Calculated properties

At the DFT-HSE06 level, a neutral Sr vacancy in Sr3AuIn3Ge2 in P31m (27-atom cell, from the pure elements) (remark: doubtful: it includes the strain energy of another functional's geometry) shows an energy of formation of 2.94 eV. According to vdW-DF3-opt2, the (001) surface plane of Ca4Ir in I41/amd, No. 141 (t_film = 4.0 Å) (remark: doubtful: it includes the strain energy of another functional's geometry) has a surface energy per unit area of 0.52 J/m^2. At the vdW-DF2 level, a neutral missing In atom (site 4 of 6) in ordered In0.75Ga0.125Al0.125N in Cm, No. 8 (supercell size: 32 atoms, reference: pure elements) (remark: doubtful: it includes the strain energy of another functional's geometry) shows an energy of formation of 5.08 eV. At the DFT-r2SCAN level, the (100) surface plane of YNbSn in P4/nmm, No. 129 (t_film = 4.2 Å) shows a mean nearest-neighbour distance of 2.897 Å, a z_max − z_min of the slab's atomic positions of 2.245 Å and a minimum interatomic distance of 2.744 Å. At the DFT-r2SCAN level, LaTi2Zn9 in C2/m, No. 12 shows a density of states N(E) averaged over approximately E_F ± 0.4 eV of 0.397 states/eV per atom, a spin polarisation near the Fermi level of -8.49 % and a largest local spin magnetic moment μ_spin of 1.200 Bohr magnetons. At the PET-OMAD-S (machine-learned potential) level, the (100) surface plane of ScPd7Ga2 in I4/mmm, No. 139 (t_film = 8.0 Å) shows a surface energy per unit area of 1.59 J/m^2. According to DFT-HSE06, the (001) surface of TlFeBr3 in Pnma (15.1 Å film) has a mean nearest-neighbour distance of 2.718 Å, a z_max − z_min of the slab's atomic positions of 13.78 Å and a minimum interatomic distance of 2.509 Å. At the DFT-PBEsol level, the (100) surface of Ir3Co in I4/mmm (7.5 Å film) shows a density of states N(E) averaged over approximately E_F ± 0.2 eV of 1.449 states/eV per atom, a spin polarisation near the Fermi level of -15.18 % and a largest local spin magnetic moment μ_spin of 1.635 Bohr magnetons. According to DFT-r2SCAN, a neutral H interstitial in Sr4RuFeO8 in Cmmm (28-atom cell) has a maximum host-atom displacement of 0.279 Å. At the PET-OMat-S (machine-learned potential) level, Sc4P3N in Pm-3m, No. 221 shows a volume per atom of 17.2 Å^3/atom. According to HSEsol, the (100) surface of SrIrSi in P4/nmm (12.2 Å film) has a density of states N(E) averaged over approximately E_F ± 0.2 eV of 0.542 states/eV per atom. At the DFT-HSE06 level, ScPt5Zn4 in P4/mmm, No. 123 shows a calculated E_gap of 0.00 eV. According to DFT-r2SCAN, BaSnBi2 in Cmcm has a volume per atom of 35.3 Å^3/atom. According to PET-MAD-S 1.6 (machine-learned potential), W5Ag2 in C2/m has a volume per atom of 16.3 Å^3/atom. According to DFT-r2SCAN, the (10-10) surface plane of In2GaN3 in P-3m1, No. 164 (t_film = 11.1 Å) has a mean nearest-neighbour distance of 2.145 Å, a z_max − z_min of the slab's atomic positions of 10.24 Å and a minimum interatomic distance of 1.940 Å. At the DFT (LDA) level, the (100) surface plane of Fe3Ni2 in Pmna, No. 53 (t_film = 6.0 Å) (remark: doubtful: it includes the strain energy of another functional's geometry) shows a surface energy per unit area of 2.76 J/m^2.